{"compound": "hexagonal thallium metal (Tl)", "space_group": "P63/mmc, hexagonal", "system": "r2SCAN structure", "method": "LAK + Boltzmann transport with a constant mean free path", "remark": "not checked against measurements", "Δρ⊥/ρ0 (orbital, averaged over three axes, Bλ = 100 T·nm) [%]": 1.5, "Δρ⊥/ρ0 (orbital, averaged over three axes, Bλ = 1000 T·nm) [%]": 29, "longitudinal Lorentz-force magnetoresistance Δρ/ρ0 (three-axis mean, B × mean free path = 100 T nm) [%]": 0.68, "longitudinal Lorentz-force magnetoresistance Δρ/ρ0 (three-axis mean, B × mean free path = 1000 T nm) [%]": 12}
{"compound": "few-layer MoSe2 with 4 layers stacked as AbA–CaC–AbA–BcB", "system": "sites lettered from the bottom, anions in capitals", "method": "LDA", "remark": "not checked against measurements", "lattice const. (fixed to the 1L value) [Å]": 3.244, "electrostatic potential jump from the vacuum below to the vacuum above [mV]": -69.0, "perpendicular 2D polarization P⊥ (positive from bottom to top) [pC/m]": -0.611}
{"compound": "CuAu-ordered Ga0.5Al0.5As", "space_group": "P-4m2, tetragonal", "system": "silver-for-gallium substitution (Ag_Ga), an ordered alloy", "method": "r2SCAN with HSE06 band edges", "remark": "less sure for a partly filled d or f shell", "transition level ε(0/1−) measured from the VBM [eV]": 0.33, "transition level ε(0/1−) measured down from the CBM [eV]": 1.52, "transition level ε(1−/2−) measured from the VBM [eV]": 0.89, "transition level ε(1−/2−) measured down from the CBM [eV]": 0.95}
{"compound": "amorphous oxide with a metal composition of In:Ga:Zn = 3:1:1", "system": "O atom (bonded to 2 In, 1 Ga and 1 Zn; 2.45 Å from the defect) at interstitial H (charge +1; as a hydroxyl; nearest metals Ga at 2.6 Å, In at 2.6 Å, In at 2.6 Å, In at 3.0 Å and Zn at 3.2 Å)", "method": "r²SCAN", "remark": "such values missed their lab check; a learned potential made the glass", "¹⁷O quadrupolar coupling constant C_Q [MHz]": 3.07, "asymmetry parameter of the nuclear quadrupole interaction": 0.66}
{"compound": "substitutional Mg on one Si site 1.9 Å below the Si-terminated TaSi2(10-12) surface", "method": "rev-vdW-DF2", "remark": "this method missed its lab check on pure metals", "substitution energy of Mg for Si relative to bulk Mg and bulk Si [eV]": 1.96, "segregation energy ΔE_seg referenced to a like site 4.2 Å beneath the surface (negative values favour this site) [eV]": 0.45}
{"compound": "D022 Al3Hf", "space_group": "I4/mmm, tetragonal", "system": "r2SCAN structure", "method": "r2SCAN + Boltzmann transport with a constant mean free path", "remark": "this method missed its lab check", "295 K Hall concentration (unsigned, from the mean Hall coefficient) [×10²² cm⁻³]": 2.61, "μH(295 K) per nm of mean free path [cm²/(V s)]": 1.57}
{"compound": "La on Hf's site in a stack of monoclinic HfO2(010) between W(110) electrodes with 5.6 more O per nm²", "system": "2.7 Å from the electrode's outer plane at interface 1, at a site bonded to 6 O, 9.4×10¹³ per cm²", "method": "PBEsol", "remark": "one site in one model; not checked against measurements", "E_form at the electrode EF vs. dhcp La and hcp Hf [eV]": 0.41}
{"compound": "amorphous gallium-zinc oxide (5:1 Ga:Zn)", "system": "Ga atom (neighbours O at 1.88, 1.89, 1.90 and 2.10 Å; nearest metal Ga at 2.74 Å; 1.93 Å from the defect) with the most spin in its sphere at an O vacancy (charge +1; the missing O was bonded to 3 Ga and 1 Zn; nearest metals Ga at 1.6 Å, Ga at 1.9 Å, Zn at 2.6 Å, Ga at 2.8 Å and Ga at 3.6 Å)", "method": "LAK on r2SCAN geometries", "remark": "a learned potential made the glass; this form is never the stable one in HSE06", "s-projected atomic spin population (PAW sphere) [electrons]": 0.054, "p contribution to the atom's net spin in its projector augmented-wave (PAW) sphere [electrons]": 0.078, "l = 2 spin population in the atom's PAW augmentation sphere [electrons]": 0.014}